Task: estimate the hybrid DFT (HSE06) result for CuGa(CN)4 (space group P-43m).
Answer: theoretical direct gap E$_{g}$^dir 5.76 eV and theoretical E$_{g}$ (with SOC) 5.57 eV